Calculated properties

compound; space group; system; theory; remark; result; expt.
AlAs₂B; P4̄m2; under biaxial strain of -2% in the (100) plane; PBEsol; -; volume 17.4 Å³ per atom; -
Au₂BiIn₂Sb; P4̄m2; under biaxial strain of +1% in the (001) plane; PBEsol; without LO-TO splitting; highest zone-center phonon 130 cm⁻¹; -
H₆HfK₂; P6̄2m; under biaxial strain of +1.5% in the (0001) plane; PBEsol; -; "energy relative to the unstrained cell 1.525 meV/atom; mean in-plane stress, positive in tension 1.293 GPa"; -
GeNi; P2₁3; -; HSEsol; without LO-TO splitting; highest zone-center phonon 261 cm⁻¹; -
SrTiO3; P21/m; -1.5% uniaxial strain along [001]; r2SCAN; -; "lowest optical phonon at the zone centre (negative if imaginary) 64.38 cm⁻¹; mean electronic relative permittivity 3.366; long-wavelength refractive index (mean over directions) 1.835"; "unstrained SrTiO3 (Pm-3m): refractive index 2.49; unstrained SrTiO3 (perovskite, Pm-3m): electronic permittivity 5.2"
VWGe4; C2/m; -; PBEsol; -; bulk modulus 169 GPa; -
N₂OZr₂; C2/m; -; HSE06; doubtful: two programs disagree under PBEsol; formation energy -2.21 eV per atom; -
Ag₂SnY₂; P2/m; -; HISS; -; density of states within about 0.4 eV of the Fermi level 0.521 states/eV per atom; -